ordered GeS0.2Te0.8 [Cm, monoclinic]
functional: GGA-PBEsol
remark: doubtful: it includes the strain energy of another functional's geometry
formation energy: -0.1 eV per atom

Ti2SiGe [Cmmm]
functional: TPSS
remark: doubtful: it includes the strain energy of another functional's geometry
formation energy: -0.6 eV per atom

Al5InAs6 [Cm, monoclinic]
functional: GGA-PBEsol
formation energy: -0.4 eV per atom

rhombohedral alite (tricalcium silicate)
functional: optB88-vdW
remark: doubtful: it includes the strain energy of another functional's geometry
formation energy: -3.3 eV per atom
measured: formation enthalpy -700.6 kcal/mol, or -3.376 eV/atom (hatrurite)

TiTaW2 [P-3m1, trigonal]
functional: GGA-PBEsol
formation energy: 0.0 eV per atom

SnGeSi4O12 [C2, monoclinic]
functional: GGA-PBE
formation energy: -2.3 eV per atom

Ba2TaSnO6 [Fm-3m, cubic]
functional: GGA-PBE
formation energy: -2.6 eV per atom

SnPbSi2Ge4 [Cm, monoclinic]
functional: RPBE
formation energy: 0.1 eV per atom

spinel cadmium thioaluminate [Fd-3m, cubic]
functional: GGA-PBE
formation energy: -1.0 eV per atom

Ge2Sb2Se5 [Cm]
functional: r²SCAN
remark: doubtful: it includes the strain energy of another functional's geometry
formation energy: -0.2 eV per atom

AlIn4GaSe6, sheet
functional: PET-OMat-S+D3(BJ) (machine-learned potential)
formation energy: -0.5 eV per atom

Bi2InSbS2Te4 [Pm, monoclinic], two-dimensional structure, 1 layer
functional: r2SCAN+D4
remark: doubtful: it includes the strain energy of another functional's geometry
formation energy: -0.3 eV per atom